Simulation summary

Q: What does PBEsol give for Co4InBi [P-6m2]?
A: The density of states within about 0.2 eV of the Fermi energy is 1.730 states/eV per atom, the electron spin polarization in an energy window around EF is -61.96 % and the largest single-site spin moment (m_max) is 1.307 Bohr magnetons.

Q: What does PBE give for A15 Ti3Pt (uniaxial strain ∥ [111]: +3%)?
A: The density of states within about 0.2 eV of the Fermi energy is 1.242 states/eV per atom, the strain energy Es is 6.057 meV/atom and the uniaxial stress σ (positive in tension) is 4.310 GPa.